Calculated properties

| compound | space group | system | functional | remark | isotropic ¹¹B hyperfine coupling a [MHz] | axial ¹¹B hyperfine coupling b (A∥ = a + 2b) [MHz] |
|---|---|---|---|---|---|---|
| BN | F-43m | nitrogen antisite on the boron site (N_B), charge -1, spin 1/2, about Cs symmetry, nucleus: B with 4 N at 1.55 to 1.61 Å, 3.11 Å from the atom with the most spin, mean of 2 alike | r²SCAN on HSE06 geometries | in a test radical the isotropic part was over 25% off the all-electron value | 4.64 | 1.43 |